non-crystalline InGaZnO₄, mean spectrum of 8 random O atoms, quenched sample no. 3, free of defects, convolved with a 1 eV broadening function, energies calibrated on the observed peak of ZnO; r2SCAN with half a core hole (remark: not checked against measurements; a learned potential made the glass); O K-edge XANES peak height (absolute cross section, peak 1 of 2): 0.98 Mb; X-ray absorption cross-section σ at the 2nd of 2 O K-edge peaks: 0.95 Mb
amorphous oxide with a metal composition of In:Ga:Zn = 1:3:6, O atom (neighbours Ga at 1.89 Å (which has 4 O), Ga at 1.90 Å (4 O), Ga at 1.91 Å (4 O)), quenched sample no. 4, free of defects, convolved with a 1 eV broadening function, energies calibrated on the observed peak of ZnO; r2SCAN with half a core hole (remark: not checked against measurements; a learned potential made the glass); height of the only peak in the O K-edge absorption cross-section: 1.30 Mb
amorphous In-Ga-Zn oxide (In:Ga:Zn = 4:2:3), O atom (neighbours In at 2.12 Å (which has 6 O), In at 2.14 Å (5 O), In at 2.20 Å (6 O), Zn at 2.26 Å (5 O)), defect-free, quenched sample 4, 1 eV broadening, energy scale calibrated to ZnO's measured peak; r2SCAN with a full core hole (remark: not checked against measurements; a learned potential made the glass); O K-edge XANES peak height (absolute cross section, peak 1 of 2): 1.01 Mb; X-ray absorption cross-section σ at the 2nd of 2 O K-edge peaks: 0.79 Mb
amorphous oxide with a metal composition of In:Ga:Zn = 2:2:1, O atom (neighbours Ga at 1.83 Å (which has 4 O), Ga at 1.87 Å (4 O), In at 2.32 Å (6 O)), quenched sample no. 1, free of defects, convolved with a 1 eV broadening function, energies calibrated on the observed peak of ZnO; LAK with a full core hole on r2SCAN geometries (remark: not checked against measurements; a learned potential made the glass); O K-edge XANES peak height (absolute cross section, peak 1 of 2): 0.90 Mb; X-ray absorption cross-section σ at the 2nd of 2 O K-edge peaks: 0.98 Mb
amorphous oxide with a metal composition of In:Ga:Zn = 2:1:1, O atom (neighbours Zn at 1.93 Å (which has 4 O), Zn at 1.95 Å (4 O), In at 2.14 Å (6 O), Ga at 2.16 Å (5 O); 3.12 Å from the defect) at an O vacancy (charge 0; the missing O was bonded to 1 Ga and 2 Zn; nearest metals Ga at 1.6 Å, Zn at 1.6 Å, Zn at 2.8 Å, Zn at 3.0 Å and Zn at 3.3 Å), broadened by 1 eV, energy scale aligned to the experimental peak of ZnO; r2SCAN with a full core hole (remark: not checked against measurements; a learned potential made the glass); O K-edge XANES peak height (absolute cross section, peak 1 of 4): 0.79 Mb; X-ray absorption cross-section σ at the 2nd of 4 O K-edge peaks: 0.93 Mb; absolute height of the 3rd of 4 oxygen K-edge absorption peaks: 0.83 Mb; O K-edge absorption cross section at the 4th of 4 peaks: 0.78 Mb
amorphous In-Ga-Zn oxide (In:Ga:Zn = 1:2:1), O atom (neighbours Ga at 1.86 Å (which has 4 O), In at 2.13 Å (5 O), In at 2.23 Å (5 O), In at 2.31 Å (6 O); 2.62 Å from the defect) at an O vacancy (charge +2; the missing O was bonded to 1 In and 2 Ga; nearest metals Ga at 2.0 Å, In at 2.4 Å, Ga at 2.6 Å, Zn at 2.6 Å and In at 3.2 Å), 1 eV broadening, energy scale calibrated to ZnO's measured peak; r2SCAN with a full core hole (remark: not checked against measurements; a learned potential made the glass; includes a lasting rearrangement of the glass); O K-edge XANES peak height (absolute cross section, peak 1 of 2): 1.01 Mb; X-ray absorption cross-section σ at the 2nd of 2 O K-edge peaks: 0.89 Mb
amorphous oxide with a metal composition of In:Ga:Zn = 2:1:2, O atom (neighbours Ga at 1.80 Å (which has 5 O), Zn at 1.94 Å (4 O), In at 2.08 Å (6 O)), quenched sample no. 2, free of defects, convolved with a 1 eV broadening function, energies calibrated on the observed peak of ZnO; LAK with a full core hole on r2SCAN geometries (remark: not checked against measurements; a learned potential made the glass); O K-edge XANES peak height (absolute cross section, peak 1 of 2): 1.16 Mb; X-ray absorption cross-section σ at the 2nd of 2 O K-edge peaks: 0.86 Mb
amorphous In-Ga-Zn oxide (In:Ga:Zn = 3:1:2), O atom (of a hydroxyl; neighbours Zn at 1.99 Å (which has 5 O), In at 2.21 Å (6 O), In at 2.45 Å (6 O); H at 0.967 Å; 0.97 Å from the defect) at interstitial H (charge +1; as a hydroxyl; nearest metals Zn at 2.5 Å, Ga at 2.5 Å, In at 2.6 Å, In at 2.8 Å and In at 2.9 Å), 1 eV broadening, energy scale calibrated to ZnO's measured peak; LAK with a full core hole on r2SCAN geometries (remark: not checked against measurements; a learned potential made the glass); O K-edge XANES peak height (absolute cross section, peak 1 of 2): 1.66 Mb; X-ray absorption cross-section σ at the 2nd of 2 O K-edge peaks: 0.78 Mb